Computed values

## LiHSe in Cc, under uniaxial strain of +1.6% in the [001] direction
optB88-vdW results
calculated band-gap energy: 2.7 eV

## YFI2 in P63/mmc, +3% biaxial strain in the (11-20) plane
DD-RSH-CAM results
calculated band-gap energy: 4.6 eV

## La2ZrScGe2 in Immm, at p = 2 GPa
r²SCAN+D3(BJ)-ATM results
calculated band-gap energy: 0.0 eV

## MgCl2 in P6_3mc
r²SCANh results
calculated band-gap energy: 7.2 eV
lab value: MgCl2 (R-3m): band gap = 9.2 eV